ordered Hf0.5Zr0.5O2 (Pc), lanthanum replacing hafnium, μ_tot(q = +1) = 2 μB, μ_tot(q = 0) = 1 μB; DD-r2SCAN (remark: the same atoms are lower as another defect; the host itself traps this carrier about as well); trap level Et − Ev (+/0): 1.00 eV; trap depth Ec − Et (+/0): 5.33 eV
bare CoSi2(111), ending in a Si-Co-Si trilayer, ordered monolayer of the phosphonic acid C6H7O3P (R-PO(OH)2 → RPO3H* + ½ H2, R = phenyl), coverage 3.28 molecules nm⁻², 2 per surface cell; rev-vdW-DF2 (remark: not checked against measurements); surface work function prior to functionalisation: 5.32 eV
a-SiO2 on a-InGaZnO4 (model 2), O atom (bonded to 1 H at 0.96 Å, 1 Si at 1.68 Å and 1 In at 2.39 Å; bonded to the added H; 2.0 Å into the amorphous SiO2 from the interface) at interstitial H (charge +1; 2.8 Å into the amorphous SiO2 from the interface) in a stack; PBEsol ΔSCF on HSE06 geometries (remark: atoms' shifts narrowly missed their lab check; one small model of the interface; includes this model's interface dipole); ΔEB(O 1s) referenced to the average line position inside the a-InGaZnO4 layer without the defect: 3.39 eV; initial-state component of the O 1s binding-energy shift, referenced to the average peak position inside the pristine a-InGaZnO4: 1.72 eV; final-state contribution to the O 1s core-level shift relative to the mean line inside defect-free amorphous InGaZnO4: 1.67 eV
α-Al2O3 (R-3c), Ga on Al's site next to Y on Al's site, charge -1, spin 1/2, about C1 symmetry, nucleus: Al with 6 O at 1.70 to 2.05 Å, 3.82 Å from the atom with the most spin; PBEsol on HSE06 geometries (remark: this charge is never the stable one); ²⁷Al quadrupolar coupling constant: -13.1 MHz; net spin within the atom's Voronoi cell: 0.006 electrons
a-HfO2 on monolayer WS2, O atom (bonded to 2 Hf at 1.91 to 1.97 Å with an angle of 122°; 2.3 Å from the defect's centre; 1.2 Å into the amorphous HfO2 from the interface) at an O vacancy (charge +2; 3.2 Å into the amorphous HfO2 from the interface) in a stack; HSE06 on HSE06+D3(BJ) geometries (remark: one small model of the interface); oxygen partial atomic charge (IAO scheme, ground state): -0.72 e
interstitial hydrogen near the interface between amorphous SiO2 and monolayer MoS2, at a depth of 0.4 Å inside the single-layer MoS2 measured from interface 1, with 1 O bond(s) in the +1 charge state and 1 H bond(s) in the -1 charge state; HSE06+D3(BJ) (remark: one site in one model; includes a wider rearrangement of the stack; the defect moves or rebonds away from this site; its depth differs with its charge; this method missed its lab check); effective correlation energy U_eff at charge state 0: -0.32 eV
α-cristobalite SiO2(101) with a single-silanol density of 4.9 nm⁻², reaction O-Zr(NEtMe)3* + H → O-Zr(NEtMe)2(NMeCHMe)* + H2 (hydrogen abstraction by a radical; following O-H* + Zr(NEtMe)4 → O-Zr(NEtMe)3* + HNEtMe; the grafted Zr is bonded to one O and one OH of the surface), cell area 1.63 nm²; r2SCAN+rVV10 (remark: the saddle may be that of another motion); H···H distance at the TS (bond formation): 2.06 Å; TS bond length of the scissile C-H bond: 1.11 Å
monoclinic ZrO2, silver interstitial defect, chemical potentials referenced to the elemental phases; HSE06 (remark: a lower state may be missing; not checked against measurements); formation energy at the VBM for charge state +2: -0.24 eV
argutite (GeO2), vanadium replacing germanium, charge -1, spin 1, about D2h symmetry, nucleus: O with 3 Ge at 1.86 to 1.93 Å, 3.46 Å from the atom with the most spin, mean of 4 alike; DD-PBE0 on HSE06 geometries; isotropic ¹⁷O HFCC: -1.83 MHz; ¹⁷O dipolar hyperfine coupling T (A∥ = a_iso + 2T): -0.26 MHz; ¹⁷O quadrupole coupling constant: 7.95 MHz; net spin within the atom's Voronoi cell: 0.002 electrons
bilayer of GaSe-type GaInS2 (S-Ga-In-S from the bottom) on PtSe2 in AbC BaaB stacking, registry given bottom first, anions in caps, strained to a shared lattice constant a; HSE06 on r2SCAN+rVV10 geometries (remark: not checked against measurements); theoretical E_gap: 1.9 eV
amorphous InGa3Zn2O8 with an amorphous Al2O3 overlayer, O atom (bonded to 2 Al at 1.77 to 1.78 Å and 1 Ga at 1.83 Å; 2.4 Å from the defect's centre; 0.2 Å into the amorphous Al2O3 from the interface) at an O vacancy (charge 0; 1.9 Å into the amorphous Al2O3 from the interface) in a stack; HSE06 (remark: one small model of the interface); oxygen partial atomic charge (IAO scheme, ground state): -0.87 e
reaction Al(N(CH3)2)* → Al* + N(CH3)2* on Al/Cu-terminated η2-CuAl(001) (axes b < c < a); harmonic transition-state theory on r2SCAN+rVV10//rev-vdW-DF2 (remark: the same calculation in rev-vdW-DF2 missed its lab check on barriers); 200 °C forward rate constant, log10(k/s⁻¹): 1.6; 300 °C forward rate constant, log10(k/s⁻¹): 3.8; 400 °C forward rate constant, log10(k/s⁻¹): 5.4; log10 of the reverse rate constant in s⁻¹ at 300 °C, per site at unit coverages: 7.9